GdBN2 (space group R-3c, #167) | r2SCAN+rVV10 | conduction-band density of states effective mass: 0.43 m0 | DOS effective mass m_d* for holes: 2.50 m0 | smallest splitting between the lowest and next conduction bands near the conduction band minimum: 0.16 eV | minimum directional electron effective mass: 0.53 m0 | maximum directional electron effective mass: 0.72 m0 | magnitude of the exchange splitting of the conduction band edge: 0.16 eV
low-pressure Mg3BN3 | r²SCAN | conduction-band density of states effective mass: 0.36 m0 | DOS effective mass m_d* for holes: 6.71 m0 | smallest splitting between the lowest and next conduction bands near the conduction band minimum: 0.33 eV | minimum directional electron effective mass: 0.31 m0 | maximum directional electron effective mass: 0.50 m0 | magnitude of the exchange splitting of the conduction band edge: 0.00 eV